r²SCAN predicts that LiTbMo2O8 (I-4) has an optical dielectric constant of 4.07, a lowest Γ-point optical vibrational wavenumber of -87 1/cm and a highest zone-centre vibrational frequency including the LO shift of 916 1/cm.
r²SCAN predicts that KZnP (P63/mmc) has an optical dielectric constant of 6.85.
r²SCAN gives hexagonal Sc2(HPO3)3 (P63/m) an optical dielectric constant of 2.61, a frequency of the lowest-lying optical mode of 76 1/cm, a highest zone-centre vibrational frequency including the LO shift of 2507 1/cm, a greatest of the three principal refractive indices of 1.65 and a largest principal Born effective charge of Sc of 4.28 e.
r²SCAN predicts that NaSbB6O12 (P-3) has an optical dielectric constant of 2.33.
r²SCAN gives Na4Ti3OsO12 (Pc) an optical dielectric constant of 8.75, a frequency of the lowest-lying optical mode of 82 1/cm, a highest zone-centre vibrational frequency including the LO shift of 887 1/cm, a largest principal Born effective charge of Ti of 8.16 e and a greatest of the three principal refractive indices of 2.97.
r²SCAN gives monoclinic rubidium tribromide (P2/m) an optical dielectric constant of 7.01.
r²SCAN gives dolomite-type MgSn(BO3)2 an optical dielectric constant of 3.17, a lowest Γ-point optical vibrational wavenumber of 218 1/cm and a highest zone-centre vibrational frequency including the LO shift of 1413 1/cm.
r²SCAN predicts that BiTeO3F (P21) has an optical dielectric constant of 4.45.
r²SCAN gives monoclinic lead iodide (C2/m) an optical dielectric constant of 6.25. In the lab, PbI2 (2H, P-3m1) shows an electronic permittivity of 6.1 (in the basal plane).
GGA-PBEsol gives orthorhombic TlCuThTe3 (Cmcm) an optical dielectric constant of 11.59, a lowest Γ-point optical vibrational wavenumber of 16 1/cm and a highest zone-centre vibrational frequency including the LO shift of 175 1/cm.
r²SCAN gives triclinic ZnBe2(BO3)2 (P-1) an optical dielectric constant of 3.05.
r²SCAN predicts that tetragonal NaSnS2 (I-42m) has an optical dielectric constant of 7.50, a frequency of the lowest-lying optical mode of -63 1/cm and a highest zone-centre vibrational frequency including the LO shift of 361 1/cm.
r²SCAN gives KNa2PO4 (Pmn21) an optical dielectric constant of 2.27.
r²SCAN predicts that monoclinic LiBe2F5 (C2/c) has an optical dielectric constant of 1.78.
r²SCAN gives K2PdAs2 (Cmcm) an optical dielectric constant of 7.29, a lowest Γ-point optical vibrational wavenumber of 45 1/cm and a highest zone-centre vibrational frequency including the LO shift of 287 1/cm.
r²SCAN predicts that monoclinic potassium perrhenate (C2/m) has an optical dielectric constant of 2.61, a lowest Γ-point optical vibrational wavenumber of 35 1/cm and a highest zone-centre vibrational frequency including the LO shift of 1009 1/cm.